Simulation summary

Fe3GaSi2 [P6/mmm, #191], (11-20) face / r2SCAN meta-GGA / surface energy per unit area 2.11 J/m²
I4Sc2Te [Im-3m, #229], hydrogen interstitial / the study of a defect (r2SCAN+rVV10, against HSE06's band edges) / E_form (mid-gap Fermi level, growth conditions favoring the defect) 1.41 eV
Pd3Sc4Sn [Im-3m, #229] / r2SCAN meta-GGA / shear modulus 36 GPa / Young's modulus 97 GPa
Ag15Ge8InMg8Se32 [P2, #3], (0 1 1) face / r2SCAN meta-GGA / surface energy per unit area 0.39 J/m²
NaO6TaW [Cc, #9] / HSE06 hybrid DFT / formation enthalpy -2.45 eV/atom
Rb2Se3V [C2/m, #12], (1 1 -1) face, slab: large / the study of adsorption in HSE06 (starting from r2SCAN+rVV10's structures) / adsorption energy E_ads of H at the HSE06 level -0.03 eV
NaNiP [P4/nmm] / r2SCAN meta-GGA / net magnetic moment μ 0.00 μB per atom
O7V2Y2 [Fd-3m, #227] / the spin-polarised Bethe-Salpeter equation (on G0W0's levels from HSE06) / BSE energy of the first d-d exciton 0.41 eV
CoLa3 [Pnma, #62] / r2SCAN meta-GGA / formation enthalpy -0.02 eV/atom
N3OZr4 [Pm-3m, #221], (2 1 0) face / DFT (PBEsol) / surface energy per unit area 2.20 J/m²
ScGa3O6 [P21/m] / HSE06 hybrid DFT / computed VBM–CBM gap 4.66 eV
InO4Sb [P4/m, #83] / HSE06 hybrid DFT / computed direct band gap 3.25 eV
Y2AlSi [P21/m] / DFT (PBEsol) / formation enthalpy -0.71 eV/atom
AuCl4Rb [C2/c, #15] / the study of doping limits (r2SCAN+rVV10, against HSE06's band edges) / CBM energy minus n-type Fermi-level pinning energy -0.25 eV
CaO4V3 [Cmmm, #65] / r2SCAN+U / computed VBM–CBM gap 2.01 eV
In2MgTe3 [R3m, #160] / a learned potential, on slabs that it relaxed and DFT didn't / Wulff-averaged surface energy from slabs optimized by a machine learning interatomic potential without DFT relaxation 0.35 J/m² / fractional contribution of the dominant facet family to the Wulff surface area, using MLFF-relaxed rather than DFT-relaxed slabs 28 % / flatness of the equilibrium crystal shape from slabs relaxed with a machine-learning potential rather than DFT 1.2 / elongation of the Wulff polyhedron based on surface slabs relaxed by a machine-learned force field instead of DFT 1 / Wulff particle sphericity Ψ (surface slabs relaxed by a machine-learning force field, not DFT) 0.93